First-principles data

| Compound | Symmetry | System | Theory | Remark | Result |
|---|---|---|---|---|---|
| InAl2NAs2 | P3m1 | - | PET-OMAD-S (machine-learned potential) | - | atomic volume 19.8 Å³/atom |
| ScHf2Cu3 | P4/mmm | - | PET-OMAD-S (machine-learned potential) | - | VRH shear modulus G 34.88 GPa; Hill-averaged Young's modulus 94.65 GPa; C11 133.1 GPa; C12 96.34 GPa; C13 97.80 GPa; C33 140.5 GPa |
| MgSc3Mn2 | P4/mmm | - | r²SCAN | doubtful: it relaxed to a cell whose proportions differ from the given one's by over 8% | speed of sound (shear waves, polycrystal) 3.053 km/s; Debye temperature ΘD from the average sound velocity 366.8 K |
| ZrCl4 | I-42m | - | DFT-LDA | - | calculated lowest direct bandgap 4.103 eV |
| ScNbO4 | Cmc21 | +0.8% biaxial strain in the (001) plane | HSEsol | without LO-TO splitting | highest-frequency Γ mode without LO–TO splitting 985 1/cm |
| Mo2WRu3Ni6 | C2/m | -1.2% biaxial strain in the (001) plane | GGA-PBEsol | - | calculated VBM–CBM gap 0.00 eV |
| Ti4Bi2Sb5As | Amm2 | - | HSE | - | calculated VBM–CBM gap 0.00 eV |
| Cd3HgSeTe3 | R3m | - | HSE | - | calculated VBM–CBM gap 0.82 eV |